Calculated properties

We ran HSE06 on a neutral Ba-on-Mg antisite in BaMg₂InGa [I4mm] (25-atom cell) and found that its density of electronic states g(E) within roughly 0.4 eV on either side of the Fermi level is 0.425 states/eV per atom.

When Y₂Au₃Zn₄Al [C222] is calculated with PBEsol, the density of electronic states g(E) within roughly 0.4 eV on either side of the Fermi level is 0.461 states/eV per atom.